First-principles data

| Formula | Symmetry | System | Theory | Remark | Result |
|---|---|---|---|---|---|
| hexagonal La2O3 | P-3m1 | vacancy of O next to interstitial H, charge -3, spin 1, on the O site with 4 La at a mean 2.39 Å, about C3v symmetry, nucleus: La with 7 O at 2.36 to 2.87 Å and 1 H at 2.38 Å, 3.76 Å from the atom with the most spin | HSE06 | not fully relaxed | site spin magnetisation (Voronoi-cell integration) 0.001 electrons |
| monoclinic HfO2 | No. 14 | Al_Hf-La_Hf, charge -1, spin 1/2, about C1 symmetry, nucleus: Hf with 7 O at 2.06 to 2.21 Å, 3.06 Å from the atom with the most spin | HSE06 | this charge is never the stable one | site spin magnetisation (Voronoi-cell integration) -0.006 electrons; atomic d spin population ρd (PAW sphere) -0.005 electrons |
| tetragonal rutile O2Sn | - | Pd_Sn center, charge +1, spin 1/2, about C2v symmetry, nucleus: Sn with 6 O at 2.02 to 2.27 Å, 2.27 Å from the atom with the most spin, mean of 2 alike | PBEsol on HSE06 geometries | - | site spin magnetisation (Voronoi-cell integration) -0.003 electrons |
| 4H-SiC | P63mc | F on C's site next to Mg on Si's site, 4H polytype, charge 0, spin 1/2, on the hexagonal site of C and the quasi-cubic site of Si, about C1 symmetry, nucleus: Si with 4 C at 1.87 to 1.89 Å, 2.92 Å from the atom with the most spin | DD-PBE0 on HSE06 geometries | this charge is never the stable one | site spin magnetisation (Voronoi-cell integration) 0.023 electrons |
| Si | - | Se_Si-Cl_i, charge 0, spin 1/2, about Cs symmetry, nucleus: Si with 3 Si at 2.34 to 2.35 Å and 1 Se at 2.41 Å, 4.15 Å from the atom with the most spin | DD-PBE0 on HSE06 geometries | probably depends on the cell's size; sensitive to the k-mesh | site spin magnetisation (Voronoi-cell integration) 0.053 electrons |
| monoclinic O2Zr | No. 14 | Cl_O-Mg_Zr, charge 0, spin 1/2, on the O site with 3 Zr at a mean 2.09 Å, about C1 symmetry, nucleus: O with 3 Zr at 2.06 to 2.17 Å, 2.56 Å from the atom with the most spin | r2SCAN on HSE06 geometries | this charge is never the stable one | site spin magnetisation (Voronoi-cell integration) 0.101 electrons |
| alpha-quartz O2Si | No. 154 | N_O-S_O, charge 0, spin 1/2, about C1 symmetry, nucleus: Si with 2 O at 1.61 to 1.62 Å, 1 N at 1.68 Å and 1 S at 2.09 Å, 1.68 Å from the atom with the most spin | PBEsol on HSE06 geometries | - | site spin magnetisation (Voronoi-cell integration) 0.000 electrons |
| Ge | - | H_i center, at the measured lattice, charge 0, spin 1/2, about D3d symmetry, nucleus: Ge with 4 Ge at 2.43 to 2.45 Å, 3.71 Å from the atom with the most spin, mean of 6 alike | HSE06 | this charge is never the stable one; probably depends on the cell's size | site spin magnetisation (Voronoi-cell integration) 0.013 electrons; net s-electron spin within the atom's projector augmented-wave sphere 0.003 electrons; atomic d spin population ρd (PAW sphere) 0.002 electrons |
| c-In2O3 | - | Tc_In center, charge +3, spin 1/2, on the In site with 6 O at a mean 2.19 Å, about C2 symmetry, nucleus: In with 6 O at 2.10 to 2.39 Å, 3.92 Å from the atom with the most spin, mean of 2 alike | PBEsol on HSE06 geometries | - | site spin magnetisation (Voronoi-cell integration) 0.001 electrons |
| ordered Hf0.5Zr0.5O2 | No. 7 | La_Hf-W_Hf, polar orthorhombic phase, Hf and Zr in alternate (001) planes, charge -1, spin 1, about C1 symmetry, nucleus: Hf with 7 O at 2.04 to 2.24 Å, 3.48 Å from the atom with the most spin | r2SCAN on HSE06 geometries | - | site spin magnetisation (Voronoi-cell integration) 0.004 electrons |
| GaP | - | Si_Ga-Te_P, charge +1, spin 1/2, about C3v symmetry, nucleus: Ga with 4 P at 2.35 to 2.37 Å, 3.35 Å from the atom with the most spin, mean of 3 alike | r2SCAN on HSE06 geometries | this charge is never the stable one | site spin magnetisation (Voronoi-cell integration) 0.021 electrons |
| cubic O3Y2 | No. 206 | F_O-N_O, charge -1, spin 1/2, about C1 symmetry, nucleus: F with 4 Y at 2.30 to 2.46 Å, part of the defect, 2.32 Å from the atom with the most spin | HSE06 | this charge is never the stable one | site spin magnetisation (Voronoi-cell integration) 0.096 electrons; net s-electron spin within the atom's projector augmented-wave sphere 0.002 electrons; p contribution to the site's PAW-sphere spin magnetisation 0.011 electrons |